First-principles data

With r2SCAN+U, we obtain for iron sesquioxide (Fe2O3) in No. 2 a bulk modulus B of 172 GPa. Experiment gives Fe2O3 (hematite, R-3c) a bulk modulus of 206.6 GPa (298 K, adiabatic).

With HSE06, we obtain for SrNaP in No. 62 a theoretical smallest valence-to-conduction band separation at the same k-point of 2.11 eV.

With r2SCAN+U, we obtain for Cs2Ni3F8 in C2/m (remark: the magnetic order is undecided) a net magnetic moment μ of 0.15 μB per atom.

With r²SCAN, we obtain for RuCu5O4 in No. 2 a theoretical density of 7.08 g/cm^3, an energy above the lowest-energy combination of other phases of 52 meV per atom, an E_coh per atom of 4.33 eV per atom and a DOS at the Fermi level of 0.25 per eV per atom.

Calculations on Co4Si7(01-15) surface in No. 166 (non-spin-polarized) with r²SCAN yield a surface energy γ of 1.60 J/m².

With r2SCAN+rVV10, we obtain for Cu2Ge2Te3 in No. 44 a ΔE_f of -0.06 eV per atom.

With r2SCAN+rVV10, we obtain for Ga2YLaO6 in No. 82 a ΔE_f of -3.05 eV per atom.

Calculations on TiFe2K2O6 in No. 20 (couplings: orders-hse06, transition: Néel, kelvin: 300) with HSE06 fit to orders, Monte Carlo (remark: classical, and 590 K with the quantum factor) yield a Néel temperature from HSE06 energy mapping of 422 K.

With r²SCAN, we obtain for zirconium(III) nitride (ZrN) in No. 194 (non-spin-polarized) a theoretical density of 7.12 g/cm^3, an E_coh per atom of 7.05 eV per atom and a DOS at the Fermi level of 0.198 per eV per atom. In experiments on ZrN (NaCl type, Fm-3m), the density is 7.349 g/cm³ (X-ray density) and the cohesive energy is 7.25 eV per atom.

With r²SCAN, we obtain for ScGa5As in I-4m2 a theoretical E_gap of 0.00 eV.

With r²SCAN, we obtain for Fe20V3Ta5Lu2 in No. 119 a net magnetic moment μ of 1.20 μB per atom.

Calculations on Ge2MoN4 in No. 194 with r²SCAN yield a net magnetic moment μ of 0.00 μB per atom.